Calculated properties

[HSE] 4H-SiC (P63mc), P on Si's site next to interstitial O, 4H polytype, charge 0, spin 1/2, on the hexagonal site of Si, about Cs symmetry, nucleus: C with 4 Si at 1.88 to 1.90 Å, 3.52 Å from the atom with the most spin, mean of 2 alike (remark: this charge is never the stable one): ¹³C Fermi contact term a = 19.6 MHz, dipolar ¹³C hyperfine coupling constant T (A∥ = a_iso + 2T) = 0.28 MHz, site spin magnetisation (Voronoi-cell integration) = 0.004 electrons, integrated s spin density inside the atomic PAW sphere = 0.003 electrons